Computed values

When the reaction Zn-O + CH3OH → Zn-OCH3 + H-O of one molecule with one Zn-O bond in Zn₂SiO₄ in the amorphous state (typical Zn–O bond of 2.01 Å, with 4 O around the attacked Zn and 1 Si plus 3 Zn on the leaving O, at angles of 95°, 123° and 135° to the bond, after reaction) is calculated with r²SCAN+rVV10 (remark: a learned potential made the glass; other bonds change too), the distance between the attacked Zn and the leaving O is 3.07 Å, the Zn···O separation of the attacked centre and the guest molecule's O is 1.94 Å, the interatomic distance between the reacting molecule's O and the migrating H is 2.93 Å and the internuclear distance r from the migrating H to the leaving-group O is 1.03 Å.